Simulation summary

- NiAl(110)/3C-SiC(111) CSL heterointerface (Si-terminated SiC) with interstitial O, one solute atom per 1.16 nm², matched at 10:14 surface cells, rotated by 10.9°, SiC strained by 1.4% and -0.6%: r2SCAN (remark: not checked against measurements; an idealized interface, with no sites tried inside the SiC) E_seg^FS, interstitial solute from bulk NiAl to the NiAl fracture surface (negative = bound) -2.65 eV
- α-quartz SiO2 [P3221], interstitial H next to interstitial H, net spin 1 μB at charge -1 and 0 μB at charge -2: DD-r2SCAN (remark: one charge is never the lowest (negative U); the pair isn't bound at some charges; one vibration describes it poorly; such values missed their lab check) Huang-Rhys parameter for charge state -1, from the relaxed geometry of charge state -2 75, 1D effective phonon energy ħΩ, charge -1, -1/-2 CCD 34 meV, Huang-Rhys parameter for charge state -2, from the relaxed geometry of charge state -1 47, 1D effective phonon energy ħΩ, charge -2, -1/-2 CCD 52 meV, emission linewidth at 0 K for hole capture by the -2 charge state 0.65 eV
- Mg on Ti's site in amorphous TiN, mean over sites: r2SCAN (remark: not checked against measurements; a learned potential made the glass; sites were chosen for an easy hop of the host's atom) dopant–vacancy pair binding energy, adjacent Ti vacancy, positive if attractive 0.07 eV, jump barrier into an adjacent titanium vacancy 0.51 eV, vacancy-assisted diffusion activation energy measured from the Ti self-diffusion value (difference of migration barriers, less the binding to the vacancy) -0.89 eV
- model native oxide of W: a-WO3, 4.1 OH nm⁻², reaction MoO2(acac)2 → MoO2(acac)* + acac* (MoO2(acac)2 = bis(acetylacetonato)dioxomolybdenum), 1.46 nm² cell: optB88-vdW//r2SCAN+rVV10 (remark: not checked against measurements; one patch of a glass that a learned potential made) final-state energy with products adsorbed, relative to reactants at infinite separation -2.19 eV
- CO2* → CO* + O* on Ru(0001) precovered with 9.8 O/nm², 1.02 nm² cell: r2SCAN+rVV10//rev-vdW-DF2 (remark: not checked against measurements) energy of reaction with all species adsorbed separately -0.62 eV
- a-HfO2 with OH coverage of 6.7 nm⁻², C atom (in C5H9O2; bonded to 4 C) of reacted tBuCOOH (split into C5H9O2 (on Hf) and H (on O)), coverage 0.84 per nm²: r2SCAN ΔSCF on r2SCAN+rVV10 geometries (remark: not checked against measurements; one small patch, and a learned potential made the glass; other products may be lower) core-level C 1s binding-energy shift (relative to C bonded to 4 C in gaseous tBuCOOH) -1.06 eV, initial-state part of the C 1s shift (relative to C bonded to 4 C in gaseous tBuCOOH) -0.01 eV, final-state (screening) part of the C 1s shift (relative to C bonded to 4 C in gaseous tBuCOOH) -1.05 eV
- the gas-phase dissociative electron attachment e⁻ + LaF → La + F⁻: ωB97M-V//ωB97X-D3(BJ) (remark: not checked against measurements; includes a large, rough spin-orbit shift; spin-contaminated; an atom's spin-orbit lowering may be too small) thermochemical threshold E_th(0 K) 3.33 eV
- zinc-blende-type ZnO alloyed with Na and Ga at cation fractions of 25% and 25%, respectively, stress-free, one quasi-random Zn24Na12Ga12O48 cell: r2SCAN+rVV10 (remark: not checked against measurements) relative energy with respect to the wurtzite phase 31.9 meV per formula unit
- electron-impact ion-pair formation of Ru⁺ and F⁻ from gas-phase RuF: PBE0-D3(BJ)//ωB97X-D3(BJ) (remark: not checked against measurements; an atom's spin-orbit lowering may be too small) thermochemical threshold E_th(0 K) 8.29 eV
- the aqueous cleavage of the Si-C bond of Si(OH)3-C(SiH3)3 (a cluster model of SiC or SiCO) by HF2⁻, 3 further explicit waters, etchant at 1 mol/L, associative path: B3LYP-D4/C-PCM (remark: this method missed its lab check) free-energy increase ΔG at 25 °C between the two states identified by ωB97M-V as setting the barrier 103.3 kJ/mol
- breakdown of CH3N(CH)CH already adsorbed on Al/Rh-terminated RhAl(110) into CH3NCH* and CH*: harmonic transition-state theory on optB88-vdW//rev-vdW-DF2 (remark: the same calculation in rev-vdW-DF2 missed its lab check on barriers) decadic logarithm of the forward rate coefficient in s⁻¹ at 200 °C 3.2, decadic logarithm of the forward rate coefficient in s⁻¹ at 300 °C 5.0, decadic logarithm of the forward rate coefficient in s⁻¹ at 400 °C 6.3, base-10 logarithm of the per-site reverse rate constant in s⁻¹ at 300 °C and unit coverages 2.3
- amorphous AlOF, reaction Al* + F* + SiH4(g) → AlH* + SiH3F(g) at a top Al atom (originally bonded to 4 F and 2 O), in a rebuilt form of the surface, 1.39 nm² cell: ωB97M-V//r2SCAN+rVV10 (remark: not checked against measurements; one site of one small amorphous model) ligand uptake energy (negative = exothermic) 0.78 eV
- otherwise H-covered Si(001)-2×1 with unrebonded SB steps, reaction SiH2Cl* + H* → SiH2* + HCl(g) (elimination from an adsorbed fragment; the group's Cl leaves with the other site's H) at two neighbouring atoms of a step's edge (Si-SiH2Cl and Si-H), 4.73 nm² cell: transition-state theory on HSE06-D3(BJ)//r2SCAN+rVV10 with a ωB97M-V cluster correction (remark: not checked against measurements; a lower path may exist; the products lie above the transition state) log10[k(400 °C)/s⁻¹] -11.1, log10[k(600 °C)/s⁻¹] -5.6, log10[k(800 °C)/s⁻¹] -2.1, log10[k(1000 °C)/s⁻¹] 0.2
- gas-phase ligand exchange Ru(CH3)Cp(CO)2 + AlH3 → RuH(CH3)(CO)2 + AlH2Cp: transition-state theory with Eckart tunneling on PW6B95-D3(BJ)//ωB97X-D3(BJ) (remark: not checked against measurements; in ωB97M-V at 300 °C it's limited by the products' separation, so only an upper bound) log10(k_∞/cm³ molecule⁻¹ s⁻¹) at 100 °C -25.2, log10(k_∞/cm³ molecule⁻¹ s⁻¹) at 200 °C -21.1, log10(k_∞/cm³ molecule⁻¹ s⁻¹) at 300 °C -18.5, log10(k_∞/cm³ molecule⁻¹ s⁻¹) at 400 °C -17.0
- an O vacancy with 2 N in place of 2 O beside it near the interface of amorphous SiO2 on amorphous InGaZnO4, 1.3 Å into the amorphous InGaZnO4 from interface 1: HISS (remark: one site in one model; one charge is only metastable; the glass itself may hold the carrier; the same calculation in HSE06 missed its lab check) 0/-1 trap level above the valence band edge of amorphous InGaZnO4 4.50 eV, 0/-2 trap level above the valence band edge of amorphous InGaZnO4 3.96 eV
- As substituting for Si at the (103)[010] symmetric tilt grain boundary in C11b MoSi2, one solute atom per 0.99 nm²: PBEsol (remark: not checked against measurements) free-surface minus interface segregation energy per solute atom (Rice-Wang, negative = embrittling), with the most stable site on either fracture surface -1.24 eV
- Ru substituting for Co at the Σ11 (113)[1-10] symmetric tilt grain boundary in fluorite CoSi2, most stable site, one solute atom per 0.94 nm²: r2SCAN minimum Ru-Si distance from the solute 2.44 Å, minimum Ru-Co distance from the solute 2.78 Å, Voronoi cell volume of the Ru solute 13.1 Å^3
- amorphous Al2O3 with 7.2×10¹⁴ OH/cm², reaction O-H* + Mo(PhEt)2 → O-Mo(PhEt)(PhEt·H)* (Mo(PhEt)2 = bis(ethylbenzene)molybdenum), 2.22 nm² cell: HSE06-D3(BJ)//r2SCAN+rVV10 (remark: r2SCAN+rVV10 missed its lab check on barriers; a lower path may exist; one patch of a glass that a learned potential made; other bonds change too; the slab has a lower form) activation energy from the adsorbed state 1.63 eV, apparent barrier (transition state vs. separated reactants) 0.36 eV
- Ti solute at a Σ7 (111) twist boundary in fcc Cu, one solute atom per 1.16 nm²: RPBE (remark: only its sign in r2SCAN was checked against measurements) free-surface minus interface segregation energy per solute atom (Rice-Wang, negative = embrittling), with the most stable site on either fracture surface 0.00 eV
- the gas-phase reaction Rh(OAc)3 + NH3 → Rh(NH2)(OAc)2 + AcOH: ωB97M-V//PBE0-D3(BJ) (remark: not checked against measurements) reaction enthalpy ΔH_r at T = 298 K 107.1 kJ/mol, Gibbs free energy of reaction at 298 K and 1 bar 96 kJ/mol, Gibbs free energy of reaction at 500 K and 1 bar 87 kJ/mol, Gibbs free energy of reaction at 700 K and 1 bar 78 kJ/mol
- amorphous InGaZnO_x (In/Ga/Zn molar ratio 1/1/4), O atom (bonded to 3 Zn at 1.88 to 1.99 Å), defect-free, quenched sample 4: LAK on r2SCAN geometries (remark: such values missed their lab check; a learned potential made the glass) C_Q(¹⁷O) 3.90 MHz
- Mo((CH3)3CN)2Cl adsorbed on Mo(110): rev-vdW-DF2 (remark: some starts fell apart, so it may be short-lived) minimum Mo(ads)-Mo(surf) bond distance 2.54 Å, minimum bond length from adsorbed-species nitrogen to surface molybdenum 2.02 Å, minimum bond length from adsorbed-species chlorine to surface molybdenum 2.61 Å, d_max(C-C) within the adsorbate 1.54 Å, longest molybdenum-nitrogen bond length in the adsorbate 2.10 Å, longest carbon-nitrogen bond length in the adsorbate 1.50 Å
- vacuum-separated ZrO2 (110) slab containing 8 cation planes and constructed from the non-centrosymmetric orthorhombic structure (space group Pca2_1), polar axis c, with 1 NH3 taken up on each face per 37 Å² cell: r2SCAN+rVV10 (remark: the same calculation in HSE06 missed its lab check; sensitive to the arrangement of H; the k-mesh can miss a band edge) depth of the bulk valence band maximum below the average of the two surface vacuum levels 6.12 eV
- CuAl2 [I4/mcm, #140], unsupported 1.87-nm-thick nanosheet with (101) faces, made, 30 atomic layers, both faces Al-terminated and cut 0.34 Å above the next Cu layer, 300 K, current along [1-1-1]: PBEsol on rescaled r2SCAN geometries (remark: not checked against measurements) Sharvin conductance per unit width with E_F shifted by -0.2 eV 14.0 G₀/nm, Sharvin conductance per unit width with E_F shifted by -0.1 eV 15.1 G₀/nm, Sharvin conductance per unit width with E_F shifted by +0.1 eV 14.4 G₀/nm, Sharvin conductance per unit width with E_F shifted by +0.2 eV 14.2 G₀/nm